Within HISS, an interstitial H defect in the near-interface region of a SiO₂/4H-SiC(11̄00) stack (1.8 Å inside a-SiO₂ from interface 2, O coordination number 1 (q = +1) and 1 (q = -1)) (remark: one site in one model; involves a charge that breaks a bond of the interface's own; the H stays a proton, with its electrons on the stack's own atoms; the same calculation in HSE06 missed its lab check) is found to have a transition level above valence band of 4H-SiC (+1/0) of 1.13 eV and a transition level above valence band of 4H-SiC (0/-1) of 1.98 eV.